Task: estimate the RPBE at r²SCAN's lattice result for Ga on Ge's site next to interstitial H in rutile GeO2 [P42/mnm] (charge 0, C1 symmetry, local vibrational mode: the 2nd highest of 3, a bend or wag of H across its bond to O).
Answer: harm. freq. 1259 cm⁻¹

Task: estimate the GGA-PBEsol result for the band of the rock of NH2 bonded to Si (4 modes per cell) at the reacting site before the step N-H* + Hf(MeCp)2Me(OMe) → N-Hf(MeCp)2(OMe)* + CH4 on β-Si3N4(0001) functionalized with NH2 at 6.0/nm² and NH at 6.0/nm² (in-plane cell area of 1.5 nm²) (remark: such values missed their lab check in r2SCAN+rVV10).
Answer: intensity-weighted ⟨ν̃_harm⟩ 864 cm⁻¹

Task: estimate the rev-vdW-DF2 result for the band of the bend of OH bonded to two Hf (the 2nd highest in wavenumber of 5 such; one mode per cell) at the reacting site before the step O-H* + O-HfCl3* → (O)2HfCl2* + HCl (earlier: HfCl4 binds at O-H and loses Cl as HCl) on hydroxylated (-111) face of monoclinic-phase HfO2 with singly coordinated OH at 2.3 nm⁻² and bridging OH at 2.3 nm⁻² (in-plane cell area of 1.3 nm²) (remark: such values missed their lab check in r2SCAN+rVV10).
Answer: harm. freq. 936 cm⁻¹

Q: What does GGA-PBEsol give for the band of the rock of CH3 bonded to C (mixed with the C-C stretch of CH2 bonded to C and Si; skeletal bend at Si bonded to C and three O; the lower in wavenumber of 2 such; one mode per cell) at the reacting site after the step O-H* + Si(nPr)(OMe)3 → O-Si(nPr)(OMe)2* + MeOH on amorphous SiO2 with 4.1 OH/nm² (in-plane cell area of 1.5 nm²) (remark: such values missed their lab check in r2SCAN+rVV10; one small patch, and a learned potential made the glass; the product may have lower forms)?
A: The harm. freq. is 891 cm⁻¹.